PBEsol on r2SCAN geometries run on NbN (space group P-6m2), Li migration by the vacancy mechanism, on Nb's site, paired with a vacancy of Nb, rich limits set by the pure elements or spontaneous vacancies, ignoring other compounds (remark: the same calculation in r2SCAN missed its lab check; diffusion in real samples may be far faster) finished: Q with thermal equilibrium vacancies (Nb-rich limit) = 5.40 eV, Q with thermal equilibrium vacancies (N-rich limit) = 2.74 eV
HSE06 on r2SCAN+rVV10 geometries run on wurtzite GaN co-doped with Mg (16.7% of cation sites) and Si (16.7% of cation sites), (0001) film at -2% biaxial strain, one quasi-random Ga32Mg8Si8N48 cell, uniform polarization reversal through the layered hexagonal structure (remark: not checked against measurements) finished: barrier height for polarization switching = 616.3 meV per formula unit
RPBE run on Zn diffusion along the symmetric tilt grain boundary of hcp Ru with boundary plane (11-21) and tilt axis [1-100] (remark: the same calculation in r2SCAN missed its lab check) finished: Em of the substitutional Zn–Ru vacancy pair along [1-100] = 1.35 eV, Em of the substitutional Zn–Ru vacancy pair along [11-2-6] = 1.35 eV
HSE06 on r2SCAN+rVV10 geometries run on wurtzite AlN with Ca on 8.33% of the cation sites and Ti on 8.33% of the cation sites, (0001) film at -1% biaxial strain, one quasi-random Al40Ca4Ti4N48 cell, uniform polarization reversal through the layered hexagonal structure finished: calculated electronic band gap (at the transition state) = 2.2 eV
r2SCAN run on amorphous In-Ga-Zn-O (In:Ga:Zn = 2:3:1), O atom (bonded to 2 Ga and 2 Zn; 3.09 Å from the defect) at interstitial H (charge +1; as a hydroxyl; nearest metals In at 2.5 Å, In at 2.6 Å, In at 2.8 Å, In at 2.9 Å and Ga at 3.1 Å) (remark: such values missed their lab check; a learned potential made the glass) finished: C_Q(¹⁷O) = 3.71 MHz, quadrupolar asymmetry = 0.79
r2SCAN on HSE06 geometries run on HfZrO4 (space group Pc), Si on Hf's site next to W on Hf's site, polar orthorhombic phase, Hf and Zr in alternate (001) planes, charge +1, spin 1/2, about C1 symmetry, nucleus: O with 1 W at 2.04 Å, 2 Zr at 2.17 to 2.26 Å and 1 Hf at 2.30 Å, 2.04 Å from the atom with the most spin (remark: in a test radical the isotropic part was over 25% off the all-electron value) finished: ¹⁷O Fermi contact term = -3.99 MHz, axial component of the ¹⁷O hyperfine tensor, (A∥ − A_iso)/2 = -5.23 MHz
LDA run on cation-codoped polar orthorhombic HfO2 containing Y (6.25% of cation sites) and Nb (6.25% of cation sites), clamped to the polar phase's (001) plane at +2% biaxial strain, in its own lowest orientation, one quasi-random Hf28Y2Nb2O64 cell (remark: not checked against measurements) finished: shortest lattice parameter of the pseudocubic cell = 4.923 Å, pseudocubic lattice parameter bpc, with apc ≤ bpc ≤ cpc = 5.089 Å, pseudocubic long-axis length = 5.293 Å
r2SCAN+rVV10 run on polar o-phase (Pca21) ZrO2 containing uncompensated O vacancies at a site concentration of 3.12%, (001) film at -2% biaxial strain, Zr32O62 cell, uniform polarization reversal with oxygen crossing the cation planes, through Pbcm (remark: not checked against measurements) finished: barrier height for polarization switching = 102.4 meV per formula unit, relative energy of the reversed state (initial state = 0, dopants not redistributed) = 2.1 meV per formula unit, Psp (half the switching charge along c) = 63.3 μC/cm²
harmonic transition-state theory on r2SCAN+rVV10//rev-vdW-DF2 run on SiH3CH3* → SiH2CH3* + H*, Co/Si-terminated CoSi(100), 0.6 iPr-dad nm⁻² precoverage, 1.56 nm² cell, iPr-dad: 1,4-diisopropyl-1,4-diazabutadiene (remark: the same calculation in rev-vdW-DF2 missed its lab check on clean surfaces' barriers; the energy of spin polarization is rev-vdW-DF2's; the slab's lower magnetic state isn't used) finished: log10 of the backward rate constant in site⁻¹ s⁻¹ at 300 °C and unit coverages = 5.6
r2SCAN-D4//rev-vdW-DF2 run on sublimation In2(tBu)4(C2H6NO)2(s) → In2(tBu)4(C2H6NO)2(g) (C2H6NO has SMILES CN(C)[O-]), molecular crystal, space group P-1, 2 formula units per primitive cell, hypothetical packing copied from the Ga analogue (remark: the same calculation in rev-vdW-DF2 missed its lab check on differences between like compounds; the real compound may be bridged, and far less volatile) finished: magnitude of the static lattice energy (vibrations neglected) = 128.1 kJ/mol, subl. enthalpy (298 K, ΔE_static − 2RT approximation) = 123.1 kJ/mol, D4 vdW part of the vibrationless sublimation energy = 86.8 kJ/mol
RPBE on r2SCAN geometries run on zirconium disilicide (space group Cmcm, orthorhombic), Ta(Si), the lowest of the inequivalent sites, rich limits set by the pure elements or spontaneous vacancies, ignoring other compounds (remark: not checked against measurements) finished: dissolution energy of Ta from bulk Ta (Zr-rich) = 0.78 eV, dissolution energy of Ta from bulk Ta (Si-rich) = 1.61 eV
HSE06 at r2SCAN's lattice run on wurtzite gallium nitride (space group P63mc, hexagonal), N(Ga), charge +3, Cs symmetry, local vibrational mode: the 3rd highest of 6 finished: wave number within the harmonic approximation = 920 cm-1
PBEsol ΔSCF on r2SCAN geometries run on monoclinic zirconia (space group P21/c, monoclinic), nearest-neighbor Mg(Zr)–C(O) pair, charge -2, on the O site with 3 Zr at 2.05 to 2.16 Å, atom: C with 1 O at 1.54 Å and 3 Zr at 2.17 to 2.34 Å, part of the defect (remark: such values missed their lab check; less sure, as charge may have moved towards the hole) finished: C 1s core-level shift with respect to the carbon interstitial in the +4 charge state = -9.15 eV
ωB97M-V/SMD//B3LYP-D4 run on H3PO4-mediated hydrolytic cleavage of the Si–Si bond of the silicon model cluster SiH2F-SiH3 in water, 3 further explicit waters, etchant at 1 mol/L, associative path (remark: this method missed its lab check; the vibrations don't confirm a saddle) finished: Δ‡G at 25 °C (greatest increase from the reactants or any preceding local minimum) = 103.7 kJ/mol, log10 of the per-bond transition state theory rate in s⁻¹ at 25 °C in 1 M etchant = -5.4, log10 k_Eyring (second order, per bond, k in L mol⁻¹ s⁻¹, dilute limit, 25 °C) = -5.4
RPBE run on Nb at the coincidence-site interface formed by joining Mo(110) to Ti(0001), one solute atom per 1.05 nm², matched at 15:14 surface cells, rotated by 0.4°, Ti strained by 1.4% and -0.6% (remark: the same calculation in r2SCAN missed its lab check; an idealized interface, with no sites tried inside the Ti; the partner has distorted; may depend strongly on the coverage; the host has moments that may be an artifact) finished: Rice-Wang change in cleavage work per impurity atom (negative when embrittling), impurity left on the Mo side of the cleaved interface = -0.27 eV
RPBE on r2SCAN+rVV10 geometries run on Pca2_1 Hf0.5Zr0.5O2(111) ferroelectric capacitor with Pt(111) electrodes under short-circuit boundary conditions, 6 cation planes thick, ordered alloy, fcc Pt strained to fit the film, abrupt single-domain model, polarization counted from cubic fluorite, with Si in place of all the outermost cations at its top interface, at the top electrode (remark: the same calculation in r2SCAN+rVV10 missed its lab check; an electrode reconstructed; rough, as the potential in the film isn't linear; includes any change in the interface's bonding) finished: change in electron Schottky barrier height on polarization reversal (P away from minus toward the electrode) = 1.63 eV